* AgGaTeSe (Cc), Ag vacancy: HSE06 transition level above valence band (0/-1) 0.03 eV, transition level below conduction band (0/-1) 1.26 eV
* spinel zinc gallate (Fd-3m, cubic), vacancy on the gallium sublattice: r2SCAN with HSE06 band edges transition level above valence band (-2/-3) 2.64 eV, transition level below conduction band (-2/-3) 1.76 eV
* ordered Hg0.75Cd0.25S (I-42m, tetragonal), holmium substituting for mercury, 4d site at (0, 0.5, 0.25): HSE06 (remark: 4f levels left out) transition level above valence band (+1/0) 0.82 eV, transition level below conduction band (+1/0) 0.00 eV
* Mg2CdS3 (magnesium cadmium sulfide) (Fdd2, orthorhombic), vacancy on the magnesium sublattice, Wyckoff position 8a (0, 0, 0): r2SCAN with HSE06 band edges (remark: further charges may be stable) transition level above valence band (+4/+2) 0.20 eV, transition level below conduction band (+4/+2) 3.37 eV, transition level above valence band (-1/-2) 2.02 eV, transition level below conduction band (-1/-2) 1.55 eV
* spinel zinc indate, zinc self-interstitial: HSE06 (remark: further charges may be stable) transition level above valence band (+2/+1) 2.84 eV, transition level below conduction band (+2/+1) 0.11 eV, transition level above valence band (+1/0) 2.92 eV, transition level below conduction band (+1/0) 0.03 eV
* moissanite-6H (silicon carbide), silicon self-interstitial: r2SCAN with HSE06 band edges (remark: further charges may be stable) transition level above valence band (+4/+2) 1.25 eV, transition level below conduction band (+4/+2) 1.67 eV, transition level above valence band (+2/+1) 2.49 eV, transition level below conduction band (+2/+1) 0.42 eV, transition level above valence band (+1/0) 2.50 eV, transition level below conduction band (+1/0) 0.41 eV
* MgAl2S4 (R-3m), S vacancy, site 6c at 0 0 0.3: r2SCAN+rVV10 with HSE06 band edges (remark: further charges may be stable) transition level above valence band (+2/0) 1.34 eV, transition level below conduction band (+2/0) 1.64 eV
* monoclinic HfO2 (P21/c), Ba on Hf's site next to F on O's site: PBE0 transition level above valence band (-1/-3) 6.00 eV
* zirconium silicate (ZrSiO4) (I41/amd, tetragonal), aluminum substituting for silicon next to aluminum substituting for silicon: PBE0 (remark: the host may rearrange around Al_Si–Al_Si(+1)) transition level above valence band (+1/0) 0.81 eV
* BaMg2Bi2 (P-3m1), La on Ba's site: HSE06 transition level above valence band (+1/0) 1.12 eV, transition level below conduction band (+1/0) 0.00 eV
* barium nitride hydride (Ba2NH) (R-3m, rhombohedral), lanthanum substituting for barium: HSE06 (remark: further charges may be stable) transition level above valence band (+1/0) 1.98 eV, transition level below conduction band (+1/0) 0.00 eV
* ordered AgGa0.5Al0.5Se2 (I-4, tetragonal), fluorine substituting for selenium: HSE06 transition level above valence band (+1/-1) 1.33 eV, transition level below conduction band (+1/-1) 0.55 eV
* Cd2ZnSe2S (Cmc21, orthorhombic), fluorine substituting for selenium: HSE06 transition level above valence band (+1/-1) 1.85 eV, transition level below conduction band (+1/-1) 0.17 eV
* α-Mg2V2O7 (P21/c), F on O's site, site 4e at 0.32 0.63 0.65: HSE06 (remark: further charges may be stable) transition level above valence band (+1/0) 2.35 eV, transition level below conduction band (+1/0) 2.44 eV
* ordered Ba0.5Sr0.5CuSeF (P4mm, tetragonal), vacancy on the fluorine sublattice: HSE06 transition level above valence band (+1/0) 1.67 eV, transition level below conduction band (+1/0) 0.86 eV
* β-silicon nitride (P63/m, hexagonal), germanium substituting for silicon next to carbon substituting for nitrogen: r2SCAN transition level above valence band (+1/0) 0.37 eV, transition level above valence band (0/-1) 1.51 eV